Computed values

We ran r²SCAN+rVV10 on monoclinic LiCuPtI6 (lithium copper platinum iodide) (No. 5) and found that its ρ is 6.17 g/cm^3, its decomposition energy ΔE_d (compound minus competing phases) is 31 meV atom⁻¹ and its atomization energy per atom is 2.72 eV atom⁻¹.
When tetragonal HgAu2SnSe4 (mercury gold tin selenide) (No. 82) is calculated with r²SCAN+rVV10, the ρ is 7.68 g/cm^3 and the atomization energy per atom is 3.03 eV atom⁻¹.
When rhombohedral thallium bromide (No. 148) is calculated with DFT-PBE, the ρ is 5.17 g/cm^3, the decomposition energy ΔE_d (compound minus competing phases) is 49 meV atom⁻¹ and the atomization energy per atom is 2.53 eV atom⁻¹. As measured, TlBr (B2, Pm-3m) has a density of 7.557 g/cm³. As measured, TlBr (Pm-3m) has a cohesive energy of 2.4 eV per atom.
When Li5TlS4 (P-3m1) is calculated with DFT-PBEsol, the ρ is 3.33 g/cm^3.